DFT results

PET-OMAD-S+D3(BJ) (machine-learned potential) run on Al2SSe2 in Cc (remark: without LO-TO splitting) finished: maximum zone-center phonon frequency (no LO-TO splitting) = 493 cm^-1
HSE06 run on ordered In0.4Al0.6N in R-3m, ε_[11-20] = +1%, uniaxial finished: calculated bandgap energy = 3.46 eV
HISS run on Zr2MoAu in Fm-3m, (001)-plane biaxial strain: +1% (remark: without LO-TO splitting) finished: maximum zone-center phonon frequency (no LO-TO splitting) = 202 cm^-1
LMBJ run on BaSrCa2Sn2 in Pmn21 finished: conduction-band effective mass = 0.25 m₀
HSE06 run on Ga2In3As3Sb2 in Imm2 finished: calculated minimum direct energy gap = 0.180 eV
PET-OMat-S (machine-learned potential) run on Al8AsN7 in F-43m finished: formation enthalpy = -1.07 eV/atom
r2SCAN run on KLi2As in Pmmn finished: volume per atom = 23.2 A^3/atom
PET-MAD-S 1.6+D3(BJ) (machine-learned potential) run on KGaGe in P63/mmc finished: elastic stiffness constant C44 = 15.93 GPa, Voigt-Reuss-Hill Poisson ratio ν_VRH = 0.187, isotropic aggregate VP = 4.306 km/s, S-wave velocity of the polycrystalline material = 2.672 km/s, Debye characteristic temperature from elastic data = 292.2 K
SG4 run on K4GaI5 in I4 (remark: doubtful: it includes the strain energy of another functional's geometry) finished: formation enthalpy = -1.27 eV/atom
PBEsol run on NiPtB2 in I-4m2, under 4.5 GPa (remark: without LO-TO splitting) finished: maximum zone-center phonon frequency (no LO-TO splitting) = 987 cm^-1
r2SCAN run on VFeP in P63/mmc finished: lowest zone-center optical phonon frequency (negative if imaginary) = -148.8 cm^-1
PBEsol+SOC run on Mn3Mo in Immm (remark: doubtful) finished: density of electronic states g(E) within roughly 0.2 eV on either side of the Fermi level = 1.528 states/eV per atom, maximum local spin moment = 2.551 μB, maximum absolute m_orb over all atomic sites = 0.009 μB